Calculated properties

We ran ωB97X-D3(BJ) on gaseous InH(NEtMe)⁻ (singlet, anion of: (ethylmethylamido)hydridoindium) and found that its zero-point energy is 3.077 eV. When gaseous AsEt2 (name: diethylarsenic) is calculated with ωB97X-D3(BJ), the zero-point energy is 3.572 eV.